{"compound": "ordered Ga0.75Al0.25", "space_group": "P4/mmm", "method": "DFT-LDA", "density of states within about 0.2 eV of the Fermi energy [states/eV per atom]": 0.372}